Computed values

Calculations on titanium ruthenium tin germanide (Ti4Ru8Sn3Ge) (Pm-3m) with SOGGA (remark: doubtful: it includes the strain energy of another functional's geometry) yield an energy relative to the composition-weighted average of TiRu2Ge and TiRu2Sn in their Fm-3m forms of 9.859 meV/atom.

With DFT-PBEsol, we obtain for titanium ruthenium tin germanide (Ti2Ru4SnGe) (P4/mmm) an energy relative to the composition-weighted average of TiRu2Ge and TiRu2Sn in their Fm-3m forms of 14.10 meV/atom.